DFT results

We ran DD-RSH-CAM on a lead atom occupying an aluminum lattice site (Pb_Al) in rhombohedral aluminum fluoride and found that its distance from the Pb atom to its nearest neighbour, F (charge +1) is 1.98 Å, its displacement of the Pb atom from the lattice site (charge +1) is 0.01 Å, its distance from the Pb atom to its nearest neighbour, F (charge 0) is 2.11 Å, its displacement of the Pb atom from the lattice site (charge 0) is 0.01 Å, its distance from the Pb atom to its nearest neighbour, F (charge -1) is 2.26 Å and its displacement of the Pb atom from the lattice site (charge -1) is 0.32 Å.